Simulation summary

Rh4NiSi2 [No. 166] | RPA@r²SCAN | formation energy: -0.5 eV per atom
CuCl2, sheet, -1.2% uniaxial strain in its plane, at right angles to a shortest lattice vector | r2SCAN meta-GGA (remark: doubtful) | net spin moment: 0.3 Bohr magnetons per atom
HfMo5 [Cmmm] | DFT (PBEsol) | B0: 243 GPa
ordered Ca0.5Sr0.5Sc2O4 [No. 162] | HSE06 hybrid DFT | formation energy: -3.2 eV per atom